chalcopyrite GaCuSe2, (110) face, 4.0 Å thin film | DFT-HSE06 | calculated bandgap energy 2.85 eV; vs observed: bulk GaCuSe2 (I-42d): band gap 1.63 eV
Hf3ZrPt4Ge4 (P-43m) | HSEsol | calculated bandgap energy 1.59 eV
trigonal AlGaPSb (No. 156), (11-20) face, 12.3 Å thin film | DFT-HSE06 | calculated bandgap energy 1.39 eV
orthorhombic MgAg2GeS4 (No. 40) | PBE0@PBE | calculated bandgap energy 2.54 eV
orthorhombic Ga3P2As (No. 36), (110) face, 11.4 Å thin film | DFT-PBEsol | calculated bandgap energy 1.26 eV
monoclinic ZrHf3Se8 (No. 12), freestanding sheet, 1L | PBE+D3(BJ) | calculated bandgap energy 0.44 eV
SnVS4, freestanding sheet | WC | calculated bandgap energy 0.00 eV
Al2Ni, (001) thin film, film thickness ca. 12 Å, Miller indices {001} in the underlying tetragonal lattice, Sn substitution at the outermost Al positions | DFT-PBE | calculated bandgap energy 0.00 eV